| compound | space group | system | functional | remark | substitution energy [eV] |
|---|---|---|---|---|---|
| rhombohedral Sc-Ti-Fe compound ScTi₃Fe₈ | R3m | Mn_Fe center (site 1 of 4), 1/24 substitution | DFT (PBEsol) | doubtful | 0.16 |
| Cu3Au-type TiPt₃ | - | Cd_Ti center, 1/8 substitution | OFR2 | doubtful: it includes the strain energy of another functional's geometry | 1.56 |
| Pb1 Se1 Te1 Zn1 | - | Tl_Pb center in a sheet, 1/9 substitution | MACE-MPA-0+D3(BJ) (machine-learned potential) | - | -0.07 |
| Ga3Al5P2As6 | R3m | Be substituting for Al (site 4 of 5), 1 in 15 | SOGGA | doubtful: it includes the strain energy of another functional's geometry | 1.01 |
| Ba2Au3CuAs4 | C222 | Li substituting for Au (5-fold site), 1 in 9 | DFT (PBEsol) | - | -0.40 |
| Ti3AlC | Pm-3m | Bi substituting for Al, 1 in 8 | DFT (PBEsol) | - | 0.79 |
| Pd2In3 | P-3m1 | Y substituting for Pd, 1 in 18 | DFT (PBEsol) | - | 1.84 |
| rhombohedral C1 N1 Ta1 Ti1 | R3m | B_C center, 1/7 substitution | DFT (r2SCAN) | - | 0.63 |
| Ga7AlN6P2 | Cm | C substituting for P (next to 1 Al and 3 Ga), 1 in 4 | r²SCAN+SOC | doubtful: it includes the strain energy of another functional's geometry | 0.98 |
| Sr2Pt4Zn3In | P-4m2 | Sn substituting for In, 1 in 4 | DFT (PBEsol) | - | -0.23 |
| triclinic manganese bismuth niobium oxide (MnBiNbO₅) | P1 | Pb_Bi center, 1/4 substitution | DFT (PBEsol) | - | -0.50 |
| Ba3NiN2O | P4/mmm | Cl substituting for O, 1 in 4 | r²SCAN+rVV10 | - | 1.38 |
| trigonal Sc-Ni-Al compound ScNiAl | P31m | Ga_Al center, 1/9 substitution | PET-OMAD-S (machine-learned potential) | - | -0.20 |
| Y2AuZn5 | P21/m | Al substituting for Zn (6-fold site), 1 in 20 | DFT (PBEsol) | - | -0.10 |
| orthorhombic Pt-Sn compound Pt₃Sn₂ | Cmcm | In_Sn center (7-fold site), 1/12 substitution | r²SCAN+SOC | doubtful: it includes the strain energy of another functional's geometry | 0.12 |
| BaMg2Ag2Ga2 | R-3m | In substituting for Ga, 1 in 8 | r²SCAN+D3(BJ) | - | 0.03 |